| Crystal | System | Theory | Remark | Bond distance of the new Cl–Al bond in the final state [Å] |
|---|---|---|---|---|
| α-Al2O3(0001) slab with a fluorinated surface holding 10.2 F per nm² | ligand transfer F* + SiCl4 → Cl* + SiFCl3, which hands Cl to a top Al atom (originally bonded to 2 O and 2 F; already with 1 Cl in place of as many F), 1.37 nm² cell | r2SCAN+rVV10 | other bonds change too; the product has a lower form; the starting surface has a lower form | 2.08 |